Calculated properties

F at the Σ9 (114)[1-10] symmetric tilt grain boundary in fcc Cu, substituting for Cu, 3.69 solute atoms per nm² by DFT-r2SCAN (remark: a lower structure may exist; the solute changed the boundary's structure) -> shortest F–Cu interatomic distance 1.99 Å, minimum F-F internuclear distance 2.53 Å, Q_Bader of solute F -0.74 e, dilation normal to the GB plane relative to the clean GB 0.04 Å